We ran PET-OMat-S (machine-learned potential) on FeNi<sub>3</sub>Ag intermetallic [Cmcm] and found that its formation energy per atom is 0.16 eV atom⁻¹.

We ran DFT-r2SCAN on KCN<sub>5</sub>O<sub>2</sub> [Cc] (-0.5% equibiaxial strain in (001)) and found that its calculated smallest direct gap is 3.114 eV.

When strontium calcium ruthenium oxide (Sr<sub>2</sub>CaRuO<sub>6</sub>) [I4/m] (-0.8% equibiaxial strain in (001)) is calculated with MACE-MPA-0 (machine-learned potential), the average volume per atom is 14.0 Å³ per atom.

When hafnium titanium niobium nitride (Hf<sub>4</sub>TiNbN<sub>6</sub>) [P3m1] (under +5.4% shear between [0001] and [1-100]) is calculated with DFT-r2SCAN, the average nearest-neighbour interatomic distance is 2.160 angstrom, the shortest Nb–neighbor distance in the first coordination shell is 2.196 angstrom and the largest Nb–ligand distance in the first coordination shell is 2.295 angstrom.

When GaB<sub>5</sub>N<sub>4</sub>P<sub>2</sub> [P-6m2] is calculated with rVV10 (remark: doubtful), the CBM effective mass is 0.36 m_e.

We ran mBJ on YGeTaO<sub>6</sub> [P312] (-1% equibiaxial strain in (0001)) (remark: doubtful) and found that its m<sub>h</sub>* (harmonic average over directions) is 2.604 m_e.

We ran MACE-MPA-0 (machine-learned potential) on Tl<sub>2</sub>Ag<sub>2</sub>SeS [I-4m2] and found that its average volume per atom is 25.6 Å³ per atom.

When SbTeSe<sub>4</sub> [P2/m] is calculated with r2SCAN+D3(BJ), the calculated electronic band gap is 0.00 eV.

When AlMo<sub>3</sub> intermetallic [Immm] is calculated with MACE-MPA-0 (machine-learned potential), the average volume per atom is 15.5 Å³ per atom.

We ran DFT-PBEsol on Mo<sub>3</sub>Ru<sub>4</sub>Co intermetallic [Cmm2] (remark: without LO-TO splitting) and found that its maximum zone-center phonon frequency (no LO-TO splitting) is 223 1/cm.

When NiPd3 [Cmmm] is calculated with DFT-PBEsol, the VRH Poisson's ratio is 0.341, the v<sub>L</sub> (polycrystal) is 5.133 km/s, the aggregate shear-wave velocity V<sub>S</sub> is 2.523 km/s and the θ<sub>D</sub> from elastic constants is 352.6 K.

When Mo2Re2S7Te [Pm] is calculated with rev-vdW-DF2 (remark: doubtful: it includes the strain energy of another functional's geometry), the formation energy per atom is -0.63 eV atom⁻¹.

We ran DFT-r2SCAN on MoCr<sub>5</sub>AlGa intermetallic [Pmm2] (-2.4% equibiaxial strain in (001)) and found that its lattice parameter along the a axis is 4.504 angstrom, its unit-cell parameter b is 4.507 angstrom, its cell parameter along the c axis is 4.732 angstrom, its mass per unit volume is 7.824 g/cm3, its average nearest-neighbour interatomic distance is 2.335 angstrom and its shortest Al–neighbor distance in the first coordination shell is 2.508 angstrom.

We ran r2SCAN+rVV10 on C<sub>4</sub>H<sub>16</sub>B<sub>5</sub>NO<sub>11</sub> [P1] ((001) plane strained biaxially by +1.5%, remaining dimensions unchanged) (remark: doubtful: the cell isn't fully relaxed) and found that its CBM effective mass is 0.71 m_e.

When a two-dimensional (2D) nanosheet of CdSnSeTe is calculated with DFT (LDA) (remark: doubtful: the smearing may have much effect on the result; without LO-TO splitting), the maximum zone-center phonon frequency (no LO-TO splitting) is 182 1/cm.

We ran DFT-HSE06 on indium telluride (In<sub>7</sub>Te) [Fm-3m] (+0.75% axial strain in the [110] direction) (remark: doubtful: the k-mesh, or the interpolation on it, may be too coarse) and found that its average DOS within approximately ±0.2 eV of the Fermi level is 0.393 states/eV per atom, its strain energy per atom is -0.083 meV atom⁻¹ and its applied uniaxial stress (σ > 0 for tension) is -0.059 GPa.